First-principles data

Compound & Space group & System & Functional & Remark & Result \\
\hline
RbAgSiF6 & P312 & - & PBEsol & doubtful & hole conductivity effective mass (directional harmonic mean) 8.199 mₑ; ν_VRH 0.359; shear sound speed (polycrystalline) 1.524 km/s; ΘD (elastic) 197.9 K \\
Mg2CdZn2Se5 & I-4m2 & +2.4% uniaxial strain along [100] & PBEsol & - & hole conductivity effective mass (directional harmonic mean) 0.342 mₑ; energy relative to the unstrained structure 2.304 meV/atom; σ (uniaxial, tension positive) 1.278 GPa \\